{"formula": "cubic diamond (carbon)", "case": "substitutional H, defect charge -1, 2S = 2, H in a relaxed off-centre position, n_def = 1×10²⁰ cm⁻³, BTE-RTA at 300 K, phonon-carrier scattering not included", "xc": "PBEsol (partly with r2SCAN force constants) + T-matrix and Boltzmann transport", "remark": "the same calculation in r2SCAN missed its lab check on dopants that give free carriers; leaves out scattering by the defect's spin or reorientation; from a small supercell, whose images affect the defect strongly", "vibrational frequency below which modes carry 50% of the phonon heat flux [THz]": 6.6, "phonon mean free path at 50% cumulative thermal conductivity [nm]": 1100}